* brucite MgH₂O₂: MACE-MPA-0+D3(BJ) (machine-learned potential) lowest optical phonon at the zone centre (negative if imaginary) 281.8 cm⁻¹
* PdNi₃Si₈ in P4/mmm, No. 123: MACE-MPA-0 (machine-learned potential) lowest optical phonon at the zone centre (negative if imaginary) 27.17 cm⁻¹